Calculated properties

Calculations on Os diffusion via vacancies in rhodium silicide (Pnma) (on Rh's site, paired with a vacancy of Rh, axes b < a < c) with PBEsol on r2SCAN geometries (remark: the same calculation in r2SCAN missed its lab check) yield an activation energy of diffusion at a fixed vacancy concentration of 3.10 eV. Calculations on Si substituting for C at the C core of a 90° Shockley partial in silicon carbide (F-43m) (Burgers vector 1/6⟨112⟩, line along ⟨110⟩, glide plane (111), core structure: glide set, with the double-period reconstruction, one defect per 12.3 Å of line) with dielectric-dependent r2SCAN hybrid on r2SCAN geometries (remark: the same calculation in r2SCAN missed its lab check in Si) yield a binding energy to the dislocation (positive if they attract, charge 0) of 3.15 eV. Calculations on a surface Ta atom (bonded to 10 Ta, and to Cl of the adsorbate; level with the adsorbate-free surface's top heavy atom; one of 5 alike) beside the adsorbed product of the step WCl5 → WCl4* + Cl* on bare Ta(110) (coverage 0.81 per nm²) with RPBE ΔSCF on r2SCAN+rVV10 geometries (remark: its lab check passed, but had no case like this; the product may have lower forms) yield a core-level Ta 4f7/2 binding energy (from the Fermi level, calibrated to one measured line) of 21.96 eV and a core-level Ta 4f7/2 binding-energy shift (relative to the substrate's own line) of 0.40 eV. With r2SCAN+rVV10+SOC, we obtain for In_Se in free-standing monolayer 1T-PtSe2 (remark: an unsure charge correction; such values missed their lab check) a transition level above valence band (-1/-2) of 2.04 eV, a transition level below conduction band (-1/-2) of -0.64 eV and a transition level relative to the vacuum level (-1/-2) of -3.71 eV. With r2SCAN ΔSCF on r2SCAN+rVV10 geometries, we obtain for a C atom (in C5H5; bonded to H and 2 C; C-C 1.41 to 1.45 Å; one of 2 alike) of the adsorbed product of the step MgCp2 → Mg(C5H5)* + C5H5* on pristine p(2×2)-reconstructed Ge(100) with buckled dimers (coverage 0.78 per nm²) (remark: its lab check passed, but had no case like this; the product may have lower forms) a core-level C 1s binding energy (from the vacuum level of the adsorbate-free surface, calibrated to one measured line) of 289.36 eV. With r2SCAN, we obtain for Pca2₁ Hf0.5Zr0.5O2 with Y on 6.25% and W on 3.12% of the cation sites (stress-free, one quasi-random Zr15Hf14Y2WO64 cell, single domain, axis 1 the long one and 3 along the polarization as counted from fluorite) (remark: not checked against measurements) an elastic constant C11 of 336 GPa, an elastic constant C22 of 384 GPa, an elastic constant C33 of 380 GPa, an elastic constant C23 of 124 GPa, an elastic constant C13 of 99 GPa and an elastic constant C12 of 127 GPa. Calculations on He bound to the Os vacancy in OsAl (Pm-3m) (He next to 8 Al and 6 Os) with r2SCAN (remark: rough, from a coarse k-mesh) yield a relaxation volume of 1.0 Å³. Calculations on the reaction Si-N + H2 → Si-H + H-N of one molecule with one Si-N bond in Si4O5N2 in the amorphous state (at one 1.84 Å bond picked for a low transition state and for a low product, with the attacked Si bonded to 3 O and 1 N, and the leaving N to 3 Si at angles of 110° and 142° to the bond) with r2SCAN+rVV10 (remark: barely checked against measurements; a learned potential made the glass; probably about 0.2 eV too low, to judge by coupled cluster on molecules) yield a transition-state energy (relative to the free gas and the empty glass) of 1.23 eV and an activation barrier (from the molecule's lowest state beside the bond) of 0.92 eV.